Simulation summary

When a (0001)-oriented surface of Sn<sub>4</sub>CuNi<sub>2</sub> in R-3m, No. 166 (t<sub>film</sub> = 8.6 Å) is calculated with DFT-PBEsol, the workfunction is 4.15 eV. When AgAu<sub>3</sub> in P6<sub>3</sub>/mmc, No. 194 is calculated with TM (remark: doubtful), the near-Fermi-level density of states (DOS, window half-width ≈ 0.4 eV) is 0.238 states/eV per atom. We ran DFT-PBEsol on Hg at the Na position (HgNa) in NaCsSe in P4/nmm, No. 129 (site fraction 1/8) and found that its ΔE<sub>sub</sub> is 1.76 eV. We ran r2SCAN+D4 on a neutral O vacancy (4-fold site) in SrCO3 in Imm2 (30-atom cell, from the pure elements) and found that its defect formation enthalpy ΔH<sub>f</sub> is 4.84 eV. When the (100) surface of BaPd2InAl in P4/nmm (6.8 Å film) is calculated with DFT-HSE06 (remark: doubtful: it includes the strain energy of another functional's geometry), the surface energy per unit area is 0.74 J/m^2. When a (010)-oriented surface of NbCuK<sub>2</sub>Se<sub>4</sub> in Fddd, No. 70 (t<sub>film</sub> = 16.7 Å) is calculated with r2SCAN+rVV10, the surface energy per unit area is 0.34 J/m^2. When In at the Ca position (InCa) (8-fold site) in IrCa<sub>4</sub>O<sub>6</sub> in R-3c, No. 167 (site fraction 1/16) is calculated with PET-OMat-S+D3(BJ) (machine-learned potential), the ΔE<sub>sub</sub> is 3.79 eV. We ran DFT-HSE06 on Te at the P position (TeP) (9-fold site) in IrTiP in P31m, No. 157 (site fraction 1/9) and found that its computed energy of the lowest unoccupied state relative to the highest occupied state is 0.000 eV. We ran SevenNet-l3i5 (machine-learned potential) on Pt<sub>3</sub>Fe<sub>2</sub> in Fdd2, No. 43 and found that its volume per atom is 14.2 Å3/atom. We ran r2SCAN+SOC on Pb at the Pt position (PbPt) in Pt<sub>2</sub>Nb in Immm, No. 71 (site fraction 1/18) and found that its near-Fermi-level density of states (DOS, window half-width ≈ 0.4 eV) is 0.509 states/eV per atom. When a (001)-oriented surface of Mo<sub>3</sub>W<sub>4</sub> in C2/m, No. 12 (t<sub>film</sub> = 15.6 Å) is calculated with EAM (force field), the surface energy per unit area is 3.30 J/m^2. When the (001) surface of YCo4Sn6 in I-42m (13.9 Å film) is calculated with DFT-PBEsol, the computed electronic band gap is 0.00 eV.